DFT results

With transition-state theory on optB88-vdW//r2SCAN+rVV10 (no better than guessing on published processes), we obtain for the initial uptake of HfI4 after the inhibitor trimethoxy(propyl)silane (100 Pa; a full layer wherever it stays) on bare Cu(111) versus amorphous SiO2 with 4.1 OH per nm² (precursor at 10 Pa) (remark: r2SCAN+rVV10 missed its lab check on sticking probabilities; first steps on ideal surfaces, not a film's selectivity; one patch of a glass that a learned potential made; the reference surface relaxed to a lower form; the slab has a lower form; this approach missed its lab check on selectivity; uptake on Cu(111) may be too high) a base-10 logarithm of the uptake rate on Cu(111) relative to SiO2 at 150 °C of 0.0, a base-10 logarithm of the uptake rate on Cu(111) relative to SiO2 at 250 °C of 16.9 and a base-10 logarithm of the uptake rate on Cu(111) relative to SiO2 at 350 °C of 14.2.